crystal  space group  theory  result
Au6Zn12Sn  R-3m  r2SCAN meta-GGA  mean Bader charge (Au) -0.79 e; mean Bader charge (Zn) 0.38 e; mean Bader charge (Sn) 0.18 e
monoclinic Pt3Pd6Fe  P21/m, No. 11  r2SCAN meta-GGA  mean Bader charge (Fe) 0.84 e; mean Bader charge (Pd) -0.05 e; mean Bader charge (Pt) -0.18 e